First-principles data

## tetragonal CoPt6Sn (#123), +1% biaxial strain in the (001) plane
PET-OMat-S (machine-learned potential) results
energy relative to the unstrained cell: 1.698 meV/atom
mean in-plane stress, positive in tension: 1.687 GPa

## monoclinic Ag3AuBa3In2 (#8), +0.5% biaxial strain in the (100) plane
PET-OMat-S (machine-learned potential) results
energy relative to the unstrained cell: 0.237 meV/atom
mean in-plane stress, positive in tension: 0.253 GPa